DFT results

- OH-terminated α-cristobalite SiO₂(101) with 4.9 single Si-OH groups per nm², gain peak (mostly the O-H stretch of OH bonded to Si; the higher in wavenumber of 2 such) in the infrared difference spectrum (after less before, reacting groups only, field normal to the surface, 20 cm-1 line width) of the step O-H* + SiH2I2 → O-SiH2I* + HI, A_cell = 1.6 nm²: r²SCAN+rVV10 (remark: such values missed their lab check in r2SCAN+rVV10; the product may have lower forms) harmonic normal-mode frequency 3839 cm⁻¹
- dimerized Si(100)-(2×1) slab with one Si–OH and one Si–H bond per dimer (all Si–OH on the same side of the row), band of the symmetric Si-C stretch of CH3 bonded to Si (mixed with the symmetric Si-O stretch of O bonded to two Si; rock of CH3 bonded to Si; one mode per cell) at the reacting site after the step O-H* + SiMe3(NMe2) → O-SiMe3* + HNMe2, A_cell = 1.2 nm²: r²SCAN+rVV10 (remark: the product may have lower forms) harmonic normal-mode frequency 652 cm⁻¹, harmonic vibrational frequency upon H-to-D isotopic substitution 580 cm⁻¹